First-principles data

compound	functional	remark	log10 of the forward rate constant in s⁻¹ (200 °C)	log10 of the forward rate constant in s⁻¹ (300 °C)	log10 of the forward rate constant in s⁻¹ (400 °C)	log10 of the backward rate constant in s⁻¹ (300 °C, per site at unit coverages)	log10 of the reaction probability per collision from the gas (300 °C)
splitting of adsorbed SiHF₃ into adsorbed SiF₃ and one hydrogen adatom on the silicon-terminated (101̄1) plane of hexagonal MoSi₂	harmonic transition-state theory on RPBE//rev-vdW-DF2	the saddle is mainly another motion than the bond's breaking	4.2	5.5	6.4	3.5	-10.6